According to r2SCAN meta-GGA, the (301) surface of AlKTe₂ (#140) has a surface energy of 0.3 J/m2.

At the HSE06, on the structure from r2SCAN level, TaRb₂F₇ (#59) shows an electronic permittivity in HSE06 of 1.98.

According to DFT (PBEsol), VTiN₂ (#166) has a volume of 9 Å³/atom.

According to r2SCAN meta-GGA, Al₄CoFe₃ (#139) has a mean ε2 of the transitions between bands from 800 to 2500 nm of 41.1, a mean absorption of a small sphere in water from 700 to 1350 nm of 5.4 μm² per μm³ and a mean absorption of a small sphere in water from 400 to 700 nm of 19.1 μm² per μm³.

According to HSE06 hybrid DFT, bismuth metasilicate (#15) has a volume of 14 Å³/atom.

According to the Bethe-Salpeter equation (on r2SCAN's bands), Sn₂Ca₃O₇ (#36) has a binding energy of the lowest singlet exciton by the Bethe-Salpeter equation of 0.391 eV, a height of the lowest singlet exciton above the lowest triplet of 78.0 meV, a best-polarised oscillator strength of the first bright exciton of 0.69 per nm³, a total oscillator strength of the first bright exciton of 0.23 per nm³, a separation of the lowest singlet from the first that isn't dark of 0.000 meV and a height of the first bright exciton above the lowest singlet of 112 meV.

According to r2SCAN+rVV10, AgGe3Te4 (Pm) has an energy of formation of 0.0 eV/atom.

According to HSE06 hybrid DFT, Ti₂CaSrO₆ (#63) has a theoretical band gap of 3.6 eV.